DFT results

- V_O near the a-SiO2/a-InGaZnO4 interface, mixed Ga/Zn coordination (1 Ga, 2 Zn), 2.2 Å inside a-InGaZnO4 from interface 2, EF at the top of the a-InGaZnO4 valence band, μ set by molecular O2: DFT (r2SCAN) (remark: one site in one model; not checked against measurements) defect formation energy E_f for q = +1 2.66 eV, defect formation energy E_f for q = 0 3.83 eV
- otherwise clean Ge(001)-2×1 with in-plane strain ε∥ = −3.0%, reaction H* + H* → H2(g) (recombinative desorption) at neighbouring atoms of two dimers in one row (Ge-H and Ge-H), in-plane supercell area 2.41 nm²: transition-state theory on rev-vdW-DF2//r2SCAN+rVV10 (remark: r2SCAN+rVV10 missed its lab check on barriers; a state with two lone dangling bonds may have a lower, spin-polarized form) log10(k/s⁻¹) at 300 °C 6.1, log10(k/s⁻¹) at 400 °C 7.3, log10(k/s⁻¹) at 500 °C 8.2
- tetragonal polymorph of ZrO2 (P42/nmc) with 9.38% of its cation sites taken by Al and 9.38% by V, zero pressure, one Zr26Al3V3O64 SQS: r2SCAN+rVV10 (remark: the tetragonal cell is distorted, and is tetragonal only on average) effective coordination number of O 2.8, average bond distance of O to its bonded neighbors 2.044 Å
- 180° ferroelectric domain wall on (100) in tetragonal PbTiO3, εxx = εyy = +2%, polar axis along z: r2SCAN+rVV10 (remark: not checked against measurements) ΔP (across the wall) 165.3 μC cm⁻², interfacial expansion normal to the DW -1 pm, largest Bloch-like polar displacement in the wall 0.340 Å
- m-hafnium oxide, vacancy–Nb complex (Vac_O–Nb_Hf), O sublattice position coordinated by 3 Hf atoms, mean separation 2.08 Å, total spin magnetization 1 μB (charge state -2), 2 μB (charge state -3), metastable state of the -2 defect: DFT (r2SCAN) (remark: the spin is unsure; such barriers missed their lab check, and real ones can be far lower) ΔEb for electron capture, q = -2 (classical, from potential energy curves along the configuration coordinate) 0.12 eV
- atomic hydrogen adsorbate on unpassivated ZrN(100), coverage of 0.73 nm⁻²: r2SCAN+rVV10 (remark: this method missed its lab check; the program warned about an electronic state) E_ads (negative for stable adsorption) -2.66 eV, adsorption energy E_ads, with ½ E(H2) as the adsorbate reference -0.33 eV
- bare Mo(110), reaction Mo(MeCp)(CO)2(NO) → O* + C8H7MoNO2* (Mo(MeCp)(CO)2(NO) = dicarbonyl(methylcyclopentadienyl)(nitrosyl)molybdenum) at a full inhibitor layer of bis(dimethylamino)dimethylsilane (bound by SiMe2(NMe2)2 → SiC6H17N2* + ½ H2; 2.0 per nm²), 1.54 nm² cell, gas at 10 Pa: transition-state theory on rev-vdW-DF2//r2SCAN+rVV10 (remark: not checked against measurements; a spectator ligand has slipped on or left its metal; from a constrained structure, not a true saddle; the inhibitors move aside, over an unknown barrier; the top may be a constrained point on the way into the layer; with estimated vibrations) log10 of the net rate per site in s⁻¹ at 150 °C, ignoring competing reactions -0.5, log10 of the net rate per site in s⁻¹ at 250 °C, ignoring competing reactions -0.8, log10 of the net rate per site in s⁻¹ at 350 °C, ignoring competing reactions -1.0
- one silver atom incorporated on the titanium sublattice of C54-type TiSi2 at 1.0 Å below the silicon-terminated (111) face, shortest axis a, longest axis c: rev-vdW-DF2 (remark: the clean surface is partly reconstructed) height h of Ag above the top atoms of the bare surface -0.87 Å, shift of Ag from its lattice site 0.19 Å, nearest-neighbor Ag–Si distance 2.54 Å, nearest-neighbor Ag–Ti distance 3.09 Å, AIM atomic charge q_Ag -0.33 e, maximum host-atom displacement 0.39 Å
- gaseous SiCl3(OiPr)⁺, doublet, cation of: trichloro(isopropoxy)silane: ωB97X-D3(BJ) center-to-ligand d_min(Si–Cl) 1.989 Å, maximum Si–Cl distance (central atom to ligand) 2.000 Å, r(Si-O) 1.732 Å, smallest chlorine–silicon–chlorine angle 113 °, largest angle subtended at Si by two Cl atoms 115 °, min ∠Cl-Si-O 103 °
- gas-phase reaction CH3CH(CH3)NCHCHO → CH3C(CH3)NCHCHO + H: rev-vdW-DF2//PBE0-D3(BJ) (remark: not checked against measurements) ΔH_rxn at 298 K 298.4 kJ mol⁻¹
- amorphous SiO2 with 4.1 OH/nm², reaction [C2H3O2]* + Hf(OiPr)4 → OiPr* + [C2H3O2]Hf(OiPr)3 (Hf(OiPr)4 = tetraisopropoxohafnium) at a full inhibitor layer of acetic acid (bound by AcOH + OH* → C2H3O2* + H2O; 3.4 per nm²), less one molecule per cell,, in-plane cell area 1.45 nm²: optB88-vdW//r2SCAN+rVV10 (remark: not checked against measurements; an unconfirmed saddle; one patch of a glass that a learned potential made; the slab has a lower form) ΔE‡ relative to the separated reactants -1.20 eV, Ea from the adsorbed state 0.79 eV
- AlN(0001) with 75% of the surface Al atoms terminated by NH2 and 25% by NH3, after replacement of 1.0 NH2/nm² with F, 1.00 nm² slab cell: r2SCAN+rVV10 (remark: from a provisional projection; the polar slab has an unscreened field) avg. ICOHP (Al–N back bonds, intact), before modification, surface Al binding 1 added F -5.55 eV, average Al-N back-bond ICOHP after surface modification (unbroken bonds, surface Al with 1 added F) -5.77 eV
- aqueous conversion of [Co(NH3)3(OH)]⁺ (tetrahedral, quartet) to [Co(NH3)3(OH)(H2O)]⁺ (square pyramidal, doublet), water gained or lost referenced to the liquid: LC-ωPBE-D3(BJ)/SMD//B3LYP-D4 with no outer waters (remark: not checked against measurements) ΔG⦵ at 25 °C 55.7 kJ mol⁻¹
- layered Ruddlesden-Popper perovskite Sr5Ti4O13, (001) film clamped to the lattice of SrVO3, space group Ccce, the ideal Ruddlesden-Popper cell's axes a ≤ b, single domain at 0 K and fixed strain: DFT-PBEsol (remark: the same calculation in r2SCAN+rVV10 missed its lab check) mean static relative permittivity 99.9, total (electronic + ionic) out-of-plane dielectric constant 77.9, static relative permittivity along the a axis 111, static κ along the b axis 111, zero-frequency relative permittivity for E ∥ c 77.9
- perovskite BaTiO3 with 1 Ga_Ti and 1 Nb_Ti substitutions in 8 formula units, lowest-energy arrangement identified, zero stress, space group Cm (No. 8): HSE06 on r2SCAN+rVV10 geometries (remark: not checked against measurements) theoretical band gap Eg 3.4 eV
- InGaZnO4 in the amorphous phase, Zn atom (bonded to 5 O at 1.95 to 2.18 Å), quenched structure 4, no defects: HSE06 on r2SCAN geometries (remark: such values missed their lab check; a learned potential made the glass) electric quadrupole interaction constant C_Q(⁶⁷Zn) -16.9 MHz
- isolated Ag atom on a suspended pristine GaSe monolayer, where the adatom comes to rest: r2SCAN+rVV10 Bader effective charge of Ag, positive for electron loss 0.15 e, Hirshfeld moment on Ag 0.47 μB, total spin moment M_tot 1 μB, nearest-neighbor Ag–Se distance 2.86 Å
- borophosphosilicate glass (BPSG) with 3 B and 2 P atoms per 14 Si atoms (Si28B6P4O75 cell), reaction B-O + HF → B-F + H-O of one molecule with one B-O bond, one site chosen for a low-lying TS, bond length 1.36 Å, attacked B neighbors: 3 O, leaving O neighbors: 1 B + 1 Si, B–O–Si angle: 139°: r2SCAN+rVV10 (remark: the glass is a bond-switching model) change in zero-point energy on forming the prereaction complex from the gas-phase molecule and the empty glass 0.08 eV
- C15 LaOs2 (Fd-3m), r2SCAN structure: r2SCAN+SOC + Boltzmann transport with a constant mean free path (remark: not checked against measurements) [ρ(B) − ρ(0)]/ρ(0) (orbital, B ⊥ J, mean of three axes, Bλ = 100 T nm) 1.2 %, [ρ(B) − ρ(0)]/ρ(0) (orbital, B ⊥ J, mean of three axes, Bλ = 1000 T nm) 28 %, relative resistivity change from orbital motion in a longitudinal magnetic field, averaged over three axes at Bℓ = 100 T nm 0.85 %, relative resistivity change from orbital motion in a longitudinal magnetic field, averaged over three axes at Bℓ = 1000 T nm 34 %
- Ga-Zn-O in the amorphous phase (Ga:Zn at. ratio 5:1), O atom (bonded to 4 Ga; 3.12 Å from the defect) at an O vacancy (charge 0; the missing O was bonded to 2 Ga and 1 Zn; nearest metals Ga at 1.6 Å, Ga at 1.8 Å, Zn at 2.5 Å, Ga at 3.0 Å and Ga at 3.3 Å): DFT (r2SCAN) (remark: not checked against measurements; a learned potential made the glass; with the core hole its sign may differ) initial-state ΔBE(O 1s) vs. the O mean in the defect-free film -0.24 eV, O 1s binding energy shift in the initial-state approximation, relative to the same atom without the defect -0.11 eV
- bare Pt(111), reaction HfCl4 → HfCl3* + Cl* at a full inhibitor layer of acetic acid (bound by AcOH → C2H3O2* + ½ H2; 7.2 per nm²), less one molecule per cell,, 1.67 nm² cell: r2SCAN+rVV10 (remark: not checked against measurements; an inhibitor lifts off the surface, over an unknown barrier; includes a rearrangement of the surface; the inhibitors move aside, over an unknown barrier) ΔE‡ relative to the separated reactants -1.09 eV, Ea from the adsorbed state 0.12 eV, transition-state destabilization by the inhibitor (positive if raised), inhibited minus uninhibited surface at their respective best sites 0.60 eV
- silicon-doped Hf0.5Zr0.5O2 in the polar Pca2_1 phase, Si on 6.25% of cation sites, (001) film with εxx = εyy = -3% in the film plane, one Hf15Zr15Si2O64 SQS supercell, all polar units switched together via the tetragonal phase: DFT (LDA) (remark: the same calculation in r2SCAN+rVV10 missed its lab check; real films switch at far lower fields) homogeneous-switching coercive field from the path's steepest slope, forward 22.0 MV/cm, backward intrinsic coercive field (maximum-slope estimate from the switching path) 14.9 MV/cm
- adsorbed gold cluster of 6 atoms on clean TiC(100), most stable structure located, not reacted with the substrate: r2SCAN+rVV10 (remark: this method missed its lab check) cluster binding energy per atom vs. separated adatoms on the surface (positive = bound) 0.78 eV, binding energy of one atom to the rest of the adsorbed cluster, relative to an isolated adatom (positive if bound) 1.04 eV, formation energy per atom with respect to bulk metal 0.60 eV, E_bind per atom, free-atom reference (positive = stable) 3.22 eV, E_4 + E_2 − EN (adsorbed clusters, N the total number of atoms) 1.43 eV, E_3 + E_3 − EN (adsorbed clusters, N the total number of atoms) 0.81 eV
- gaseous InMe2(dmp), name: (3-dimethylaminopropyl)dimethylindium (DADI): B2GP-PLYP-D3(BJ)//ωB97X-D3(BJ) (remark: not checked against measurements) vertical ionisation energy (VIE) 7.95 eV, adiabatic ionization energy 6.95 eV